Calculated properties

According to DFT-r2SCAN, the (110) surface of TiO2-II (space group Pbcn) (10.5 Å film) has a conduction band minimum below the vacuum level of 4.57 eV. As measured, TiO2 (phase not stated) has an electron affinity of 4.8 eV (single crystal, (110) face, derived from measured work function minus bulk Fermi level depth, UPS and conductivity).
According to SCAN+rVV10, a sheet of CaPS3 (space group R-3) (3 layers) has a conduction band minimum below the vacuum level of 3.91 eV.
According to DFT-HSE06, the (110) surface of Ta2SnO6 (space group C2/m) (10.6 Å film) has a conduction band minimum below the vacuum level of 4.00 eV.
At the DFT-PBEsol level, the (100) surface plane of cadmium telluride (CdTe) (space group Pbca, #61) (7.8 Å film) shows a conduction band minimum below the vacuum level of 4.41 eV. Experimentally, CdTe (zinc blende, F-43m) has an electron affinity of 4.28 eV (300 K).
At the MS0 level, Pb2STe(11-20) (space group R3m, #160) (12.8 Å film) shows a conduction band minimum below the vacuum level of 3.50 eV.
According to TM, the (010) surface of MgCd4SeTe4 (space group Cm) (4.5 Å film) has a conduction band minimum below the vacuum level of 3.33 eV.
According to DFT-r2SCAN, InAl2Sb3(010) (space group Cc, #9) (13.3 Å film) has a conduction band minimum below the vacuum level of 3.93 eV.
At the DFT-PBEsol level, the (001) surface plane of sodium monophosphide (NaP) (space group P2_12_12_1, #19) (10.0 Å film) shows a conduction band minimum below the vacuum level of 1.52 eV.
According to BLYP, the (001) surface plane of barium molybdate (BaMoO4) (space group P2_1/m, #11) (14.9 Å film) has a conduction band minimum below the vacuum level of 0.94 eV.
At the DFT-r2SCAN level, CuAlSSe(010) (space group Cc, #9) (15.3 Å film) shows a conduction band minimum below the vacuum level of 3.67 eV.
According to rVV10, an ultrathin sheet of Mn3PtS8 (space group R-3m, #166) (2 layers) has a conduction band minimum below the vacuum level of 5.87 eV.
At the HSEsol level, tellurium substituting for sulfur (TeS) (site 1 of 3) in a sheet of Pt2S3Se (5.56% Te) (remark: doubtful) shows a conduction band minimum below the vacuum level of 4.17 eV.
At the DFT-r2SCAN level, In3Ga2As4Sb(010) (space group Cm, #8) (8.5 Å film) shows a conduction band minimum below the vacuum level of 3.82 eV.
According to DFT-PBEsol, the (100) surface of Cu2InAlS4 (space group I-42m) (13.5 Å film) has a conduction band minimum below the vacuum level of 4.07 eV.
At the HLE16 level, the (100) surface of CsTl2NbTe4 (space group I-42m) (12.3 Å film) shows a conduction band minimum below the vacuum level of 5.09 eV.
According to DFT-PBEsol, SrHSBr(11-20) (space group P6_3mc, #186) (7.0 Å film) has a conduction band minimum below the vacuum level of 2.09 eV.